Simulation summary

When rhombohedral HgPb₃STe₃ in R3m is calculated with OFR2, the harmonic mean of the directional hole effective masses is 0.260 m₀.
We ran mBJ on triclinic CuAgCdSiSe₂Te₂ in P1 and found that its harmonic mean of the directional hole effective masses is 0.415 m₀.
We ran r2SCAN+SOC on orthorhombic Nb₈AsP₇ in Cmm2 (under biaxial strain of +0.8% in the (010) plane) and found that its V/N is 16.3 A^3/atom.
When monoclinic SnPb₂S₂I₂ in C2/m is calculated with HISS, the V/N is 34.6 A^3/atom.
We ran PBEsol+SOC on cubic intermetallic Ag₃Ga in Pm3̄m and found that its V/N is 16.4 A^3/atom.
We ran MS0 on MnP-type PdSi in Pnma (-3.6% uniaxial strain along [001], other dimensions held) and found that its mean density of states in a window of roughly ±0.2 eV centred on EF is 0.245 states/eV per atom, its elastic strain energy is 16.40 meV/atom and its σ (uniaxial, tension positive) is -10.28 GPa.
We ran HSE06 hybrid DFT on tetragonal LiBaN (lithium barium nitride) in P4₂/mmc (remark: doubtful) and found that its calculated lowest direct band-gap energy E_dir is 0.549 eV.
We ran r2SCAN meta-GGA on hexagonal K₃BO₃ in P6₃/m and found that its low-frequency dielectric constant is 3.9.
When rhombohedral CdMn₂SnO₆ (cadmium manganese tin oxide) in R3 is calculated with GW (G0W0 from r2SCAN), the calculated VBM–CBM gap is 2.11 eV.
When monoclinic Ga₂AlN₂As in Cm is calculated with DFT (PBEsol), the V/N is 14.1 A^3/atom.
When monoclinic Ag₂BiAsO₆ in C2 (+2.4% axial strain in the [100] direction) is calculated with r2SCAN meta-GGA (remark: without LO-TO splitting), the highest phonon wavenumber at q = 0 (without LO–TO splitting) is 638 cm⁻¹.
We ran DFT (PBEsol) on monoclinic Cd₃ZnSe₃Te in Pm (ε_biax = -2.4% in the (010) plane, all other strains zero) (remark: without LO-TO splitting) and found that its highest phonon wavenumber at q = 0 (without LO–TO splitting) is 232 cm⁻¹.
We ran DFT-LDA on monoclinic KRbAl₂S₄ (potassium rubidium aluminum sulfide) in Pm and found that its softest optical mode frequency at q = 0 (negative if unstable) is 41.56 cm⁻¹, its mean electronic dielectric constant ε∞ is 3.511 and its polarization-averaged long-wavelength refractive index is 1.874.
We ran HSE06 hybrid DFT on cubic RuCuP (ruthenium copper phosphide) in F4̄3m (in the unit cell of RuPdP) and found that its mean density of states in a window of roughly ±0.2 eV centred on EF is 0.420 states/eV per atom and its average vF is 7.331 10⁵ m/s.
When NbRh2Zn in P4/mmm is calculated with vdW-DF2, the V/N is 16.1 A^3/atom.
We ran DFT (PBEsol) on VPd2Ag in P4/mmm and found that its mean density of states in a window of roughly ±0.2 eV centred on EF is 0.867 states/eV per atom, its average vF is 3.883 10⁵ m/s, its shear modulus (VRH average) is 62.50 GPa, its VRH-averaged elastic modulus E is 167.8 GPa, its elastic constant C11 is 286.9 GPa and its elastic constant C12 is 108.8 GPa.